Computed values

Task: estimate the r²SCAN+rVV10 result for an O atom (in CH3O3S; bonded to S; one of 2 alike) of reacted MeSO3H (split into CH3O3S (on Cu) and H (on O)) on bare Cu2O(111) surface (coverage 0.81 × 10¹⁴ cm⁻²) (remark: another termination may be more stable; the surface is metastable, as it has a lower form; includes a rearrangement of the slab; other products may be lower).
Answer: oxygen–sulfur bond length 1.45 Å and height above the topmost non-hydrogen atom of the adsorbate-free surface 1.6 Å